First-principles data

Li₂Ta₄O₁₁ (space group R-3c) / r²SCAN+rVV10 / average volume per atom: 12 Å³/atom
Zr₄CuC₂N (space group R-3m), neutral vacant N site, N-rich limit / r²SCAN / E_form: 3.2 eV
NaBa16Ag7Sc8O32 (space group I4/mmm) / HSE / computed band gap: 3.1 eV
cubic ZrO2 (space group Fm-3m) / r²SCAN / net magnetic moment μ: 0.0 μB/atom
pentaniobium trisilicide (Nb₅Si₃) (space group I4/mcm) / r²SCAN+rVV10 / formation energy: -0.8 eV per atom [experiment: formation enthalpy = -485.3 kJ/mol, or -0.6287 eV/atom (298 K)]
Hf2Ge (space group I4/mcm), (101) surface / r²SCAN+rVV10 / surface energy γ: 2.4 J m-2
thallium(I) metavanadate (TlVO₃) (space group Pbcm), (1 0 0) facet / r²SCAN+rVV10 (remark: perhaps lowered by a distortion) / surface energy γ: 0.3 J m-2
ZnGaAlO₄ (space group Imma) / r²SCAN / mass per unit volume: 5.44 g/cm^3 / energy above the convex hull of competing phases: 8 meV/atom / cohesion energy: 5.20 eV per atom
chalcopyrite silver gallium ditelluride(1 1 0) surface, slab: large / r²SCAN / adsorption energy of NH₃ calculated with this run's functional: -1.09 eV
PuNi₂Ga (space group P6₃/mmc) / r²SCAN+rVV10 / largest local moment: 4.51 μB / μ_0M_s: 0.00 T / magnitude of the spin polarization at the Fermi level: 0.00 % / E(lowest non-FM order) − E(FM): -28 meV per magnetic atom
Sr₂₃RhHf₄O₃₂ (space group Amm2) / r²SCAN / average volume per atom: 17 Å³/atom
Ga₂SiTe (space group I-42d) / HSE / computed direct gap Eg^dir: 1.56 eV
RbCu₃Te₂ (space group C2/m) / r²SCAN+rVV10 / mass per unit volume: 6.20 g/cm^3 / energy above the convex hull of competing phases: 28 meV/atom / cohesion energy: 3.43 eV per atom
ordered Mg₀.₈Zn₀.₂O (space group I4/m) / r²SCAN+rVV10 / net magnetic moment μ: 0.0 μB/atom
AgGaGe₂Se₆ (space group Cc) / r²SCAN / average volume per atom: 27 Å³/atom
Y₇Cu₁₆MnO₃₂ (space group C2) / r²SCAN+U / B0: 168 GPa
Ta₃Fe₃AlSi₅(0 1 1) surface (space group Immm) / r²SCAN / surface energy γ: 2.2 J m-2
VIn₁₇Al₁₈P₃₆ (space group Pm) / r²SCANh (remark: the magnetic order is undecided) / largest local moment: 1.77 μB / μ_0M_s: 0.01 T
La₂Pd₅Ge₂(1 1 2) surface (space group P4/mmm) / r²SCAN / vacuum work function: 3.9 eV
Ni₇SnP₂(1 1 4) surface (space group I4/mmm), slab: large / r²SCAN / E_ads(C) from r2SCAN: 2.15 eV / E_ads(O) from r2SCAN: -0.16 eV / r2SCAN adsorption energy of C relative to that of O: 2.31 eV
FeRh4Si2 (space group Pnma) / r²SCAN / average volume per atom: 13 Å³/atom
Mg₆HfS₈ (space group Fm-3m) / r²SCAN / computed band gap: 2.8 eV
Y₃Mg₂CrS₈ (space group R-3m) / r²SCAN / mass per unit volume: 3.19 g/cm^3 / energy above the convex hull of competing phases: 60 meV/atom / cohesion energy: 4.97 eV per atom
calcium ferrite-type magnesium aluminum oxide / G0W0 from r²SCAN, before the exciton / computed G₀W₀ quasiparticle gap (excitonic effects neglected): 8.72 eV